1. CrS3Si (space group R-3), temperature: 300, mass of: Cr, mass: 27.0: Boltzmann equation in r²SCAN+rVV10, with Cr's mass set to 27 (remark: without scattering by spins) directionally averaged κL at room temperature from the r2SCAN phonon BTE with one element's mass altered 32.89 W m⁻¹ K⁻¹, largest eigenvalue of κ_lat (r2SCAN, phonon BTE, T = 300 K, one element's mass altered) 47.80 W m⁻¹ K⁻¹, lowest directional κL at room temperature (r2SCAN, phonon BTE, mass of one element altered) 3.06 W m⁻¹ K⁻¹, lattice thermal conductivity anisotropy κ_max/κ_min at room temperature with one element's mass changed (BTE, r2SCAN) 15.61, direction-averaged κL at room temperature without isotope scattering (r2SCAN phonon BTE, modified atomic mass for one element) 33.44 W m⁻¹ K⁻¹, κL along a at room temperature (BTE, r2SCAN, one element's mass modified) 47.80 W m⁻¹ K⁻¹
2. CsLuMg6S8 (space group R-3m), temperature: 300, mass of: Cs, mass: 39.1: Boltzmann equation in r²SCAN, with Cs's mass set to 39.1 directionally averaged κL at room temperature from the r2SCAN phonon BTE with one element's mass altered 8.94 W m⁻¹ K⁻¹, largest eigenvalue of κ_lat (r2SCAN, phonon BTE, T = 300 K, one element's mass altered) 12.29 W m⁻¹ K⁻¹, lowest directional κL at room temperature (r2SCAN, phonon BTE, mass of one element altered) 2.24 W m⁻¹ K⁻¹, lattice thermal conductivity anisotropy κ_max/κ_min at room temperature with one element's mass changed (BTE, r2SCAN) 5.50, direction-averaged κL at room temperature without isotope scattering (r2SCAN phonon BTE, modified atomic mass for one element) 9.23 W m⁻¹ K⁻¹, mean relative phonon linewidth at room temperature (BTE, r2SCAN, one element's mass changed) 0.95 %
3. cubic perovskite O3PaRb, temperature: 300, mass of: Rb, mass: 23.0: Boltzmann equation in r²SCAN, with Rb's mass set to 23 directionally averaged κL at room temperature from the r2SCAN phonon BTE with one element's mass altered 9.79 W m⁻¹ K⁻¹, largest eigenvalue of κ_lat (r2SCAN, phonon BTE, T = 300 K, one element's mass altered) 9.79 W m⁻¹ K⁻¹, lowest directional κL at room temperature (r2SCAN, phonon BTE, mass of one element altered) 9.79 W m⁻¹ K⁻¹, lattice thermal conductivity anisotropy κ_max/κ_min at room temperature with one element's mass changed (BTE, r2SCAN) 1.00, direction-averaged κL at room temperature without isotope scattering (r2SCAN phonon BTE, modified atomic mass for one element) 9.81 W m⁻¹ K⁻¹, mean relative phonon linewidth at room temperature (BTE, r2SCAN, one element's mass changed) 1.56 %
4. MgO2Zn (space group P3m1), temperature: 300, mass of: Mg, mass: 65.4: Boltzmann equation in r²SCAN, with Mg's mass set to 65.4 directionally averaged κL at room temperature from the r2SCAN phonon BTE with one element's mass altered 48.56 W m⁻¹ K⁻¹, largest eigenvalue of κ_lat (r2SCAN, phonon BTE, T = 300 K, one element's mass altered) 49.88 W m⁻¹ K⁻¹, lowest directional κL at room temperature (r2SCAN, phonon BTE, mass of one element altered) 45.92 W m⁻¹ K⁻¹, lattice thermal conductivity anisotropy κ_max/κ_min at room temperature with one element's mass changed (BTE, r2SCAN) 1.09, direction-averaged κL at room temperature without isotope scattering (r2SCAN phonon BTE, modified atomic mass for one element) 54.99 W m⁻¹ K⁻¹, mean relative phonon linewidth at room temperature (BTE, r2SCAN, one element's mass changed) 0.74 %
5. AlB3N4 (space group P-43m), temperature: 300, mass of: Al, mass: 10.8: Boltzmann equation in r²SCAN, with Al's mass set to 10.8 directionally averaged κL at room temperature from the r2SCAN phonon BTE with one element's mass altered 147.74 W m⁻¹ K⁻¹, largest eigenvalue of κ_lat (r2SCAN, phonon BTE, T = 300 K, one element's mass altered) 147.74 W m⁻¹ K⁻¹, lowest directional κL at room temperature (r2SCAN, phonon BTE, mass of one element altered) 147.74 W m⁻¹ K⁻¹, lattice thermal conductivity anisotropy κ_max/κ_min at room temperature with one element's mass changed (BTE, r2SCAN) 1.00, direction-averaged κL at room temperature without isotope scattering (r2SCAN phonon BTE, modified atomic mass for one element) 162.19 W m⁻¹ K⁻¹, mean relative phonon linewidth at room temperature (BTE, r2SCAN, one element's mass changed) 0.22 %
6. LiGaGe2N4 (space group I-42m), temperature: 300, mass of: Li, mass: 24.0: Boltzmann equation in r²SCAN+rVV10, with Li's mass set to 24 directionally averaged κL at room temperature from the r2SCAN phonon BTE with one element's mass altered 71.66 W m⁻¹ K⁻¹, largest eigenvalue of κ_lat (r2SCAN, phonon BTE, T = 300 K, one element's mass altered) 71.66 W m⁻¹ K⁻¹, lowest directional κL at room temperature (r2SCAN, phonon BTE, mass of one element altered) 71.65 W m⁻¹ K⁻¹, lattice thermal conductivity anisotropy κ_max/κ_min at room temperature with one element's mass changed (BTE, r2SCAN) 1.00, direction-averaged κL at room temperature without isotope scattering (r2SCAN phonon BTE, modified atomic mass for one element) 79.84 W m⁻¹ K⁻¹, mean relative phonon linewidth at room temperature (BTE, r2SCAN, one element's mass changed) 0.52 %
7. CoS4Zn3 (space group I-42m), temperature: 300, mass of: Co, mass: 112.4: Boltzmann equation in r²SCAN, with Co's mass set to 112.4 (remark: without scattering by spins) directionally averaged κL at room temperature from the r2SCAN phonon BTE with one element's mass altered 40.21 W m⁻¹ K⁻¹, largest eigenvalue of κ_lat (r2SCAN, phonon BTE, T = 300 K, one element's mass altered) 40.47 W m⁻¹ K⁻¹, lowest directional κL at room temperature (r2SCAN, phonon BTE, mass of one element altered) 39.69 W m⁻¹ K⁻¹, lattice thermal conductivity anisotropy κ_max/κ_min at room temperature with one element's mass changed (BTE, r2SCAN) 1.02, direction-averaged κL at room temperature without isotope scattering (r2SCAN phonon BTE, modified atomic mass for one element) 43.07 W m⁻¹ K⁻¹, κL along a at room temperature (BTE, r2SCAN, one element's mass modified) 40.47 W m⁻¹ K⁻¹
8. As4HgMgSi2 (space group I-4), temperature: 300, mass of: Hg, mass: 24.3: Boltzmann equation in r²SCAN, with Hg's mass set to 24.3 directionally averaged κL at room temperature from the r2SCAN phonon BTE with one element's mass altered 9.45 W m⁻¹ K⁻¹, largest eigenvalue of κ_lat (r2SCAN, phonon BTE, T = 300 K, one element's mass altered) 10.04 W m⁻¹ K⁻¹, lowest directional κL at room temperature (r2SCAN, phonon BTE, mass of one element altered) 8.27 W m⁻¹ K⁻¹, lattice thermal conductivity anisotropy κ_max/κ_min at room temperature with one element's mass changed (BTE, r2SCAN) 1.21, direction-averaged κL at room temperature without isotope scattering (r2SCAN phonon BTE, modified atomic mass for one element) 9.51 W m⁻¹ K⁻¹, mean relative phonon linewidth at room temperature (BTE, r2SCAN, one element's mass changed) 0.98 %
9. B2O6RhY (space group R-3), temperature: 300, mass of: Rh, mass: 27.0: Boltzmann equation in r²SCAN, with Rh's mass set to 27 directionally averaged κL at room temperature from the r2SCAN phonon BTE with one element's mass altered 12.89 W m⁻¹ K⁻¹, largest eigenvalue of κ_lat (r2SCAN, phonon BTE, T = 300 K, one element's mass altered) 13.94 W m⁻¹ K⁻¹, lowest directional κL at room temperature (r2SCAN, phonon BTE, mass of one element altered) 10.80 W m⁻¹ K⁻¹, lattice thermal conductivity anisotropy κ_max/κ_min at room temperature with one element's mass changed (BTE, r2SCAN) 1.29, direction-averaged κL at room temperature without isotope scattering (r2SCAN phonon BTE, modified atomic mass for one element) 12.97 W m⁻¹ K⁻¹, mean relative phonon linewidth at room temperature (BTE, r2SCAN, one element's mass changed) 1.14 %
10. AlBBe (space group F-43m), temperature: 300, grain: 20, mass of: Be, mass: 3.0: Boltzmann equation in r²SCAN+rVV10, with Be's mass set to 3 (remark: without scattering by electrons) directionally averaged κL at room temperature from the r2SCAN phonon BTE with one element's mass altered 46.00 W m⁻¹ K⁻¹, largest eigenvalue of κ_lat (r2SCAN, phonon BTE, T = 300 K, one element's mass altered) 46.00 W m⁻¹ K⁻¹, lowest directional κL at room temperature (r2SCAN, phonon BTE, mass of one element altered) 46.00 W m⁻¹ K⁻¹, lattice thermal conductivity anisotropy κ_max/κ_min at room temperature with one element's mass changed (BTE, r2SCAN) 1.00, direction-averaged κL at room temperature without isotope scattering (r2SCAN phonon BTE, modified atomic mass for one element) 46.83 W m⁻¹ K⁻¹, κL along a at room temperature (BTE, r2SCAN, one element's mass modified) 46.00 W m⁻¹ K⁻¹
11. Be3Sb2SiTe2 (space group P-4m2), temperature: 300, mass of: Si, mass: 72.6: Boltzmann equation in r²SCAN+rVV10, with Si's mass set to 72.6 directionally averaged κL at room temperature from the r2SCAN phonon BTE with one element's mass altered 41.45 W m⁻¹ K⁻¹, largest eigenvalue of κ_lat (r2SCAN, phonon BTE, T = 300 K, one element's mass altered) 46.96 W m⁻¹ K⁻¹, lowest directional κL at room temperature (r2SCAN, phonon BTE, mass of one element altered) 30.43 W m⁻¹ K⁻¹, lattice thermal conductivity anisotropy κ_max/κ_min at room temperature with one element's mass changed (BTE, r2SCAN) 1.54, direction-averaged κL at room temperature without isotope scattering (r2SCAN phonon BTE, modified atomic mass for one element) 49.41 W m⁻¹ K⁻¹, mean relative phonon linewidth at room temperature (BTE, r2SCAN, one element's mass changed) 0.31 %
12. Ge3MgO6 (space group P312), temperature: 300, mass of: Mg, mass: 112.0: Boltzmann equation in r²SCAN, with Mg's mass set to 112 directionally averaged κL at room temperature from the r2SCAN phonon BTE with one element's mass altered 24.32 W m⁻¹ K⁻¹, largest eigenvalue of κ_lat (r2SCAN, phonon BTE, T = 300 K, one element's mass altered) 27.62 W m⁻¹ K⁻¹, lowest directional κL at room temperature (r2SCAN, phonon BTE, mass of one element altered) 17.70 W m⁻¹ K⁻¹, lattice thermal conductivity anisotropy κ_max/κ_min at room temperature with one element's mass changed (BTE, r2SCAN) 1.56, direction-averaged κL at room temperature without isotope scattering (r2SCAN phonon BTE, modified atomic mass for one element) 25.41 W m⁻¹ K⁻¹, mean relative phonon linewidth at room temperature (BTE, r2SCAN, one element's mass changed) 1.02 %
13. Nd6O12W (space group R-3), temperature: 300, mass of: Nd, mass: 114.8: Boltzmann equation in r²SCAN, with Nd's mass set to 114.8 directionally averaged κL at room temperature from the r2SCAN phonon BTE with one element's mass altered 4.10 W m⁻¹ K⁻¹, largest eigenvalue of κ_lat (r2SCAN, phonon BTE, T = 300 K, one element's mass altered) 4.85 W m⁻¹ K⁻¹, lowest directional κL at room temperature (r2SCAN, phonon BTE, mass of one element altered) 3.73 W m⁻¹ K⁻¹, lattice thermal conductivity anisotropy κ_max/κ_min at room temperature with one element's mass changed (BTE, r2SCAN) 1.30, direction-averaged κL at room temperature without isotope scattering (r2SCAN phonon BTE, modified atomic mass for one element) 4.12 W m⁻¹ K⁻¹, mean relative phonon linewidth at room temperature (BTE, r2SCAN, one element's mass changed) 2.63 %
14. delafossite copper aluminum dioxide (space group R-3m), temperature: 300, mass of: Cu, mass: 27.0: Boltzmann equation in r²SCAN, with Cu's mass set to 27 directionally averaged κL at room temperature from the r2SCAN phonon BTE with one element's mass altered 66.58 W m⁻¹ K⁻¹, largest eigenvalue of κ_lat (r2SCAN, phonon BTE, T = 300 K, one element's mass altered) 81.81 W m⁻¹ K⁻¹, lowest directional κL at room temperature (r2SCAN, phonon BTE, mass of one element altered) 58.96 W m⁻¹ K⁻¹, lattice thermal conductivity anisotropy κ_max/κ_min at room temperature with one element's mass changed (BTE, r2SCAN) 1.39, direction-averaged κL at room temperature without isotope scattering (r2SCAN phonon BTE, modified atomic mass for one element) 67.13 W m⁻¹ K⁻¹, mean relative phonon linewidth at room temperature (BTE, r2SCAN, one element's mass changed) 1.44 %
15. CuAu-ordered GaAlN2 (space group P-4m2), temperature: 300, mass of: Ga, mass: 27.0: Boltzmann equation in r²SCAN, with Ga's mass set to 27 directionally averaged κL at room temperature from the r2SCAN phonon BTE with one element's mass altered 236.52 W m⁻¹ K⁻¹, largest eigenvalue of κ_lat (r2SCAN, phonon BTE, T = 300 K, one element's mass altered) 239.77 W m⁻¹ K⁻¹, lowest directional κL at room temperature (r2SCAN, phonon BTE, mass of one element altered) 230.02 W m⁻¹ K⁻¹, lattice thermal conductivity anisotropy κ_max/κ_min at room temperature with one element's mass changed (BTE, r2SCAN) 1.04, direction-averaged κL at room temperature without isotope scattering (r2SCAN phonon BTE, modified atomic mass for one element) 246.94 W m⁻¹ K⁻¹, mean relative phonon linewidth at room temperature (BTE, r2SCAN, one element's mass changed) 0.20 %
16. In3S3Tl (space group Pnnm), temperature: 300, mass of: Tl, mass: 115.0: Boltzmann equation in r²SCAN, with Tl's mass set to 115 directionally averaged κL at room temperature from the r2SCAN phonon BTE with one element's mass altered 1.22 W m⁻¹ K⁻¹, largest eigenvalue of κ_lat (r2SCAN, phonon BTE, T = 300 K, one element's mass altered) 2.05 W m⁻¹ K⁻¹, lowest directional κL at room temperature (r2SCAN, phonon BTE, mass of one element altered) 0.58 W m⁻¹ K⁻¹, lattice thermal conductivity anisotropy κ_max/κ_min at room temperature with one element's mass changed (BTE, r2SCAN) 3.54, direction-averaged κL at room temperature without isotope scattering (r2SCAN phonon BTE, modified atomic mass for one element) 1.22 W m⁻¹ K⁻¹, mean relative phonon linewidth at room temperature (BTE, r2SCAN, one element's mass changed) 2.71 %
17. AlGeNaSn4 (space group P1), temperature: 300, mass of: Na, mass: 39.0: Boltzmann equation in r²SCAN+rVV10, with Na's mass set to 39 directionally averaged κL at room temperature from the r2SCAN phonon BTE with one element's mass altered 1.73 W m⁻¹ K⁻¹, largest eigenvalue of κ_lat (r2SCAN, phonon BTE, T = 300 K, one element's mass altered) 1.90 W m⁻¹ K⁻¹, lowest directional κL at room temperature (r2SCAN, phonon BTE, mass of one element altered) 1.45 W m⁻¹ K⁻¹, lattice thermal conductivity anisotropy κ_max/κ_min at room temperature with one element's mass changed (BTE, r2SCAN) 1.31, direction-averaged κL at room temperature without isotope scattering (r2SCAN phonon BTE, modified atomic mass for one element) 1.75 W m⁻¹ K⁻¹, mean relative phonon linewidth at room temperature (BTE, r2SCAN, one element's mass changed) 2.34 %
18. SnAs2 (space group Pbam), temperature: 300, mass of: Sn, mass: 75.0: Boltzmann equation in r²SCAN+rVV10, with Sn's mass set to 75 directionally averaged κL at room temperature from the r2SCAN phonon BTE with one element's mass altered 7.14 W m⁻¹ K⁻¹, largest eigenvalue of κ_lat (r2SCAN, phonon BTE, T = 300 K, one element's mass altered) 17.94 W m⁻¹ K⁻¹, lowest directional κL at room temperature (r2SCAN, phonon BTE, mass of one element altered) 1.06 W m⁻¹ K⁻¹, lattice thermal conductivity anisotropy κ_max/κ_min at room temperature with one element's mass changed (BTE, r2SCAN) 16.93, direction-averaged κL at room temperature without isotope scattering (r2SCAN phonon BTE, modified atomic mass for one element) 7.27 W m⁻¹ K⁻¹, mean relative phonon linewidth at room temperature (BTE, r2SCAN, one element's mass changed) 0.58 %
19. CuAu-ordered AlAs2In, temperature: 300, mass of: In, mass: 27.0: Boltzmann equation in r²SCAN+rVV10, with In's mass set to 27 directionally averaged κL at room temperature from the r2SCAN phonon BTE with one element's mass altered 46.48 W m⁻¹ K⁻¹, largest eigenvalue of κ_lat (r2SCAN, phonon BTE, T = 300 K, one element's mass altered) 48.24 W m⁻¹ K⁻¹, lowest directional κL at room temperature (r2SCAN, phonon BTE, mass of one element altered) 42.96 W m⁻¹ K⁻¹, lattice thermal conductivity anisotropy κ_max/κ_min at room temperature with one element's mass changed (BTE, r2SCAN) 1.12, direction-averaged κL at room temperature without isotope scattering (r2SCAN phonon BTE, modified atomic mass for one element) 46.50 W m⁻¹ K⁻¹, mean relative phonon linewidth at room temperature (BTE, r2SCAN, one element's mass changed) 0.34 %
20. Li3TaTe4 (space group I-42m), temperature: 300, mass of: Li, mass: 63.5: Boltzmann equation in r²SCAN, with Li's mass set to 63.5 directionally averaged κL at room temperature from the r2SCAN phonon BTE with one element's mass altered 0.76 W m⁻¹ K⁻¹, largest eigenvalue of κ_lat (r2SCAN, phonon BTE, T = 300 K, one element's mass altered) 0.80 W m⁻¹ K⁻¹, lowest directional κL at room temperature (r2SCAN, phonon BTE, mass of one element altered) 0.68 W m⁻¹ K⁻¹, lattice thermal conductivity anisotropy κ_max/κ_min at room temperature with one element's mass changed (BTE, r2SCAN) 1.17, direction-averaged κL at room temperature without isotope scattering (r2SCAN phonon BTE, modified atomic mass for one element) 0.77 W m⁻¹ K⁻¹, mean relative phonon linewidth at room temperature (BTE, r2SCAN, one element's mass changed) 4.02 %
21. Y2MgHf6O16 (space group R-3), temperature: 300, grain: 20, mass of: Y, mass: 178.5: Boltzmann equation in r²SCAN, with Y's mass set to 178.5 directionally averaged κL at room temperature from the r2SCAN phonon BTE with one element's mass altered 3.55 W m⁻¹ K⁻¹, direction-averaged κL at room temperature without isotope scattering (r2SCAN phonon BTE, modified atomic mass for one element) 3.55 W m⁻¹ K⁻¹, mean relative phonon linewidth at room temperature (BTE, r2SCAN, one element's mass changed) 3.90 %, coherence fraction κC/(κP + κC) at room temperature from r2SCAN BTE calculations with one element's mass modified 19.00 %, r2SCAN BTE 4ph share of heat-carrying phonon scattering at room temperature with mass substitution on one element 5.0 %, mean free path Λ50 at which the normalized cumulative κ_lat reaches 0.5 (r²SCAN BTE, one element's mass modified, T = 300 K) 30.9 nm
22. Sb2SiZn (space group I-42d), temperature: 300, mass of: Zn, mass: 200.0: Boltzmann equation in r²SCAN, with Zn's mass set to 200 directionally averaged κL at room temperature from the r2SCAN phonon BTE with one element's mass altered 7.78 W m⁻¹ K⁻¹, largest eigenvalue of κ_lat (r2SCAN, phonon BTE, T = 300 K, one element's mass altered) 7.82 W m⁻¹ K⁻¹, lowest directional κL at room temperature (r2SCAN, phonon BTE, mass of one element altered) 7.76 W m⁻¹ K⁻¹, lattice thermal conductivity anisotropy κ_max/κ_min at room temperature with one element's mass changed (BTE, r2SCAN) 1.01, direction-averaged κL at room temperature without isotope scattering (r2SCAN phonon BTE, modified atomic mass for one element) 8.18 W m⁻¹ K⁻¹, mean relative phonon linewidth at room temperature (BTE, r2SCAN, one element's mass changed) 0.69 %
23. BeAl2O4 (space group R-3), temperature: 300, mass of: Be, mass: 112.0: Boltzmann equation in r²SCAN, with Be's mass set to 112 directionally averaged κL at room temperature from the r2SCAN phonon BTE with one element's mass altered 21.39 W m⁻¹ K⁻¹, largest eigenvalue of κ_lat (r2SCAN, phonon BTE, T = 300 K, one element's mass altered) 27.66 W m⁻¹ K⁻¹, lowest directional κL at room temperature (r2SCAN, phonon BTE, mass of one element altered) 18.25 W m⁻¹ K⁻¹, lattice thermal conductivity anisotropy κ_max/κ_min at room temperature with one element's mass changed (BTE, r2SCAN) 1.52, direction-averaged κL at room temperature without isotope scattering (r2SCAN phonon BTE, modified atomic mass for one element) 21.40 W m⁻¹ K⁻¹, mean relative phonon linewidth at room temperature (BTE, r2SCAN, one element's mass changed) 0.73 %
24. CuPtO2 (space group Pmna), temperature: 300, mass of: Pt, mass: 55.9: Boltzmann equation in r²SCAN+rVV10, with Pt's mass set to 55.9 (remark: without scattering by spins) directionally averaged κL at room temperature from the r2SCAN phonon BTE with one element's mass altered 46.61 W m⁻¹ K⁻¹, largest eigenvalue of κ_lat (r2SCAN, phonon BTE, T = 300 K, one element's mass altered) 48.88 W m⁻¹ K⁻¹, lowest directional κL at room temperature (r2SCAN, phonon BTE, mass of one element altered) 45.45 W m⁻¹ K⁻¹, lattice thermal conductivity anisotropy κ_max/κ_min at room temperature with one element's mass changed (BTE, r2SCAN) 1.08, direction-averaged κL at room temperature without isotope scattering (r2SCAN phonon BTE, modified atomic mass for one element) 47.48 W m⁻¹ K⁻¹, κL along a at room temperature (BTE, r2SCAN, one element's mass modified) 45.45 W m⁻¹ K⁻¹